First-principles data

According to r²SCAN+rVV10//rev-vdW-DF2, a SiH₃N(CH₃)₂ adsorbate on Si-terminated NbSi₂(101̄2) bearing 9.1 Cl atoms nm⁻² (1.53 nm² cell) (remark: the layer has a lower arrangement that the search missed; the search may have missed a lower arrangement of the layer; may include a further rebuilding of the surface; a rough estimate, and no saddle; the path's top lies elsewhere) has an adlayer penetration energy, referenced to the gas-phase molecule of 0.38 eV.
According to r²SCAN ΔSCF on r²SCAN+rVV10 geometries, an O atom (in C11H18OTi; bonded to C and Ti) of the adsorbed product of the step O-H* + O-Ti(C5Me5)(OMe)2* → (O)2Ti(C5Me5)(OMe)* + MeOH (earlier: Ti(C5Me5)(OMe)3 binds at O-H and loses OMe as MeOH) on hydroxylated anatase TiO₂(001) surface (4.7 terminal OH/nm²) (coverage 0.78 per nm²) (remark: its lab check passed, but had no case like this; the real surface's full reconstruction is left out; the product may have lower forms) has an O 1s binding energy (referenced to the vacuum level of the adsorbate-free surface, calibrated to one measured line) of 536.83 eV, a XPS chemical shift of O 1s from the substrate component of 1.18 eV, an initial-state part of BE(O 1s) − BE(substrate O 1s) of 0.32 eV and a final-state contribution to the O 1s core-level shift relative to the substrate peak of 0.86 eV.
At the DD-PBE0 on HSE06 geometries level, the (Se(Si)–Clᵢ) defect complex in diamond cubic Si (Fd3̄m) (charge 0, spin 1/2, about Cs symmetry, nucleus: Si with 4 Si at 2.35 to 2.37 Å, 5.82 Å from the atom with the most spin, mean of 2 alike) (remark: probably depends on the cell's size; sensitive to the k-mesh; the isotropic part lacks core polarization) shows an isotropic part of the ²⁹Si hyperfine tensor of -19.4 MHz and an axial spin-dipolar term b of the ²⁹Si A-tensor (A∥ = a_iso + 2b) of -0.34 MHz.
According to r²SCAN+rVV10, the reaction Ga(CH3)3(g) → Ga(CH3)2* + CH3* (dissociative adsorption; Ga(CH3)2 goes to the As atom and CH3 to the Ga atom) at two bonded surface atoms (bare Ga and bare As) on bare (110) face of GaAs with −1.5% strain parallel to the surface (1.31 nm² cell) has a bond distance of the new Ga-As bond in the product state of 2.43 Å and a bond distance of the new C-Ga bond in the product state of 1.97 Å.
According to r2SCAN meta-GGA, a Zn atom (bonded to 4 O; 2.52 Å from the defect) at interstitial H (charge +1; as a hydroxyl; nearest metals Zn at 2.5 Å, In at 2.6 Å, Zn at 2.6 Å, Zn at 2.6 Å and In at 3.0 Å) in amorphous indium zinc oxide with an atomic In:Zn ratio of 1:2 (remark: not checked against measurements; a learned potential made the glass; includes a lasting rearrangement of the glass; without the cell's charged background, about 0.2 eV higher per unit of positive charge; with the core hole its sign may differ) has an initial-state Zn 1s binding energy relative to the average for zinc in the defect-free film of -0.34 eV and a defect-induced initial-state shift in the Zn 1s binding energy of the same atom of 0.09 eV.
At the r²SCAN+rVV10 level, the removal of one surface atom as RuCl4(g) on clean Ru(101̄0) surface after uptake of 13.1 Cl atoms/nm² (0.92 nm² cell) (remark: not checked against measurements; a rebuilt layer, which a real surface needn't reach; an upper bound; r2SCAN+rVV10's magnetism here may be an artefact) shows a lowest-energy removal cost among the sites examined, any ligands taken off the surface of 0.91 eV.
At the harmonic transition-state theory on rev-vdW-DF2 level, the reaction TiCpCl2* → TiCpCl* + Cl* on Si-terminated TiSi(210) (axes b < c < a) (remark: this method missed its lab check on barriers) shows a log10 k_fwd (s⁻¹) at 200 °C of 8.0, a log10 k_fwd (s⁻¹) at 300 °C of 8.9, a log10 k_fwd (s⁻¹) at 400 °C of 9.5 and a log10 of the reverse rate constant in s⁻¹ at 300 °C, per site at unit coverages of 10.9.
According to PBEsol on HSE06 geometries, the (F(O)–Y(Zr)) defect complex in ordered Hf₀.₅Zr₀.₅O₂ (Pc) (polar orthorhombic phase, Hf and Zr in alternate (001) planes, charge +1, spin 1/2, on the O site with 1 Hf and 2 Zr at a mean 2.11 Å, about C1 symmetry) (remark: a lower, rearranged state exists) has a net spin magnetization summed over all F sites of 0.00 electrons, a net spin magnetization summed over all Hf sites of -0.02 electrons, a net spin magnetization summed over all O sites of 1.03 electrons, a net spin magnetization summed over all Y sites of 0.00 electrons and a net spin magnetization summed over all Zr sites of -0.01 electrons.
According to GGA-PBEsol, the polar Pca2₁ phase of HfO₂ with 12.5 cat.% Ce ((001) film at -2% biaxial strain, one quasi-random Hf28Ce4O64 cell, single domain, axis 1 the long one and 3 along the polarization as counted from fluorite) (remark: not checked against measurements) has a second-order elastic constant C11 of 420 GPa, a second-order elastic constant C22 of 392 GPa, a second-order elastic constant C33 of 414 GPa, a second-order elastic constant C23 of 156 GPa, a second-order elastic constant C13 of 149 GPa and a second-order elastic constant C12 of 190 GPa.
According to HSE06 on r²SCAN geometries, the metal with the most spin at an O vacancy (charge +1) in amorphous multicomponent oxide with In, Ga and Zn cations in a mole ratio of 2:3:1 (remark: not checked against measurements; a learned potential made the glass; this method's Ga and In couplings were 30 to 70% too small in two measured radicals; the isotropic part lacks core polarization; such forms are almost never the stable ones; some sites may ionize in a larger cell) has a mean isotropic ⁶⁹Ga hyperfine coupling constant over 18 sites where that is Ga of 1866 MHz and a minimum isotropic hyperfine coupling constant of ⁶⁹Ga over 18 sites where that is Ga of 818 MHz.
According to rev-vdW-DF2, the reaction Al(CH3CH(CH2)CH3)(iPr-amd)* → Al(CH3CH(CH2)CH3)* + iPr-amd* on Al-terminated NiAl(100) (iPr-amd: N,N'-diisopropylacetamidinate) (remark: this method puts whole depositions too far uphill) has a reaction energy E_rxn, non-interacting separate adsorbates of -0.46 eV.
According to LAK on r²SCAN geometries, an O atom (bonded to 2 Ga and 1 Zn; 4.00 Å from the defect) at interstitial H (charge -1; as H on metal; nearest metals Zn at 1.6 Å, Zn at 1.7 Å, Ga at 3.2 Å, Ga at 3.2 Å and Ga at 3.5 Å) in amorphous Ga-Zn oxide (Ga:Zn = 1:1) (remark: such values missed their lab check; a learned potential made the glass; usually not the lowest form at this charge; includes a lasting rearrangement of the glass) has a ¹⁷O quadrupole coupling constant (C_Q) of 3.67 MHz.
According to r²SCAN+rVV10, the reaction Al* + F* + iPrOH(g) → Al(OiPr)* + HF(g) at a top Al atom (originally bonded to 3 F and 3 O) on fluorinated α-Al2O3(0001), with 10.2 F per nm² (in a rebuilt form of the surface, 1.37 nm² cell) (remark: not checked against measurements; the surface has many rebuilt forms, and lower ones may exist) has a reaction energy of ligand uptake of -0.67 eV.
At the HSE06 on r²SCAN geometries level, an In atom (bonded to 5 O; 3.25 Å from the defect) at an O vacancy holding one H (charge -1; as H on metal; the missing O was bonded to 3 In and 1 Zn; nearest metals In at 2.1 Å, In at 2.1 Å, Zn at 2.2 Å, In at 2.6 Å and Zn at 3.7 Å) in amorphous multicomponent oxide with In, Ga and Zn cations in a mole ratio of 10:1:1 (remark: such values missed their lab check, which had only other elements; a learned potential made the glass; it may ionize in a larger cell; metals trap two of the electrons, and in HSE06 such forms are almost never as stable as charge +1; the sign means little, as η is near 1) shows a C_Q (e²qQ/h) of ¹¹⁵In of 198 MHz.
According to RPBE on rescaled r²SCAN geometries, a free-standing 0.45 nm diameter [2-1-10] nanowire of Re (P6₃/mmc) (3 atoms per repeat) (remark: functionals differ widely on its moments) has a maximum atomic magnetic moment of 0.00 μ_B.
At the HSE06 hybrid DFT level, the (Li(Ga)–Si(Ga)) defect complex in monoclinic Ga₂O₃ (charge +1, spin 1, on the Ga site with 4 O at a mean 1.84 Å and the Ga site with 4 O at a mean 1.84 Å, about C1 symmetry, nucleus: Si with 4 O at 1.61 to 1.67 Å, part of the defect, 3.52 Å from the atom with the most spin) shows a spin-up minus spin-down electron count in the atom's Voronoi cell of 0.000 electrons.
According to r2SCAN meta-GGA, interstitial H in the near-interface region of the Al₂O₃/Al₀.₂₅Ga₀.₇₅N(0001) system (2.1 Å into the amorphous Al2O3 from interface 2, the N face, (000-1), of Al0.25Ga0.75N against Al2O3, bonded to 1 O at charge +1, bonded to 2 Al at charge -1) (remark: one site in one model; one charge is only metastable; the same calculation in HSE06 missed its lab check) has a (+1/0) charge transition level above the VBM of Al₀.₂₅Ga₀.₇₅N of 3.58 eV.
At the r²SCAN+rVV10 level, EtOH adsorbed on bare rutile GeO2(110) (coverage 0.93 per nm², intact) shows a d_min(O_ads-Ge_surf) of 1.98 Å, a shortest H-bond donated by the adsorbate (O–H···O, H···acceptor distance) of 1.70 Å, a largest Δd(O-H) on adsorption of 0.050 Å and a largest Δd(C-O) on adsorption of 0.039 Å.
According to r2SCAN meta-GGA, Zn_Ni in a-Ni₆₀Nb₄₀ (mean over sites) (remark: a learned potential made the glass) has an atoms-in-molecules (AIM) charge on Zn of -0.35 e, a V_Bader(Zn) of 13.4 Å³, a local magnetic moment of Zn of 0 μ_B and a d_min(Zn–X), X = any neighbouring atom of 2.34 Å.
At the HSE06 hybrid DFT level, the Ir(Zr) defect in monoclinic ZrO₂ (P2₁/c) (charge +1, spin 1, about C1 symmetry, nucleus: Zr with 7 O at 2.04 to 2.27 Å, 3.21 Å from the atom with the most spin) (remark: hardly checked against measurements for such a metal; the ground state is unsure; the isotropic part is numerically unsure by about 3 MHz; the isotropic part lacks core polarization) shows an a_iso(⁹¹Zr) of -10.5 MHz.
According to r2SCAN meta-GGA, a Ga atom (bonded to 4 O and 1 H; to 4 O without the defect; 1.76 Å from the defect) at an O vacancy holding one H (charge +1; as H on metal; the missing O was bonded to 3 Ga; nearest metals Ga at 1.8 Å, Ga at 2.0 Å, Ga at 2.1 Å, Ga at 3.1 Å and Ga at 3.6 Å) in amorphous indium gallium oxide with an atomic In:Ga ratio of 1:5 (remark: not checked against measurements; a learned potential made the glass; without the cell's charged background, about 0.2 eV higher per unit of positive charge; with the core hole its sign may differ) has an initial-state Ga 1s binding energy relative to the average for gallium in the defect-free film of 0.15 eV and a defect-induced initial-state shift in the Ga 1s binding energy of the same atom of 0.11 eV.
At the ωB97M-V//ωB97X-D3(BJ) level, the reactant complex of the gas-phase ligand exchange Ir(CH2CHCHCH2)Cp + Al(CH3)3 → Ir(CH2CHCHCH2)(CH3) + Al(CH3)2Cp (singlet) (remark: not checked against measurements) shows a ΔH(298 K) relative to separated reactants of -58.2 kJ/mol.
At the ωB97M-V//ωB97X-D3(BJ) level, the gas-phase dissociative electron attachment e⁻ + As(OH)(OiPr)2 → As(OH)(OiPr) + OiPr⁻ (remark: not checked against measurements) shows a thermodynamic threshold energy at 0 K of 1.73 eV.
At the ωB97M-V/SMD//B3LYP-D4 level, the rupture of the Si–N linkage upon HF₂⁻ attack on Si(NH₂)₃–NH₂ (a molecular model of silicon nitride) in aqueous media (2 further explicit waters, etchant at 1 mol/L, associative path) (remark: this method missed its lab check; the change with temperature is unreliable; ωB97M-V's Si-N barriers are far below those from measured etch rates) shows a maximum Gibbs energy rise from the reactants or any minimum to a later transition state at 80 °C of 51.5 kJ/mol and a log10 of the pseudo-first-order Eyring rate constant per bond in s⁻¹ at 80 °C and 1 mol/L etchant of 5.2.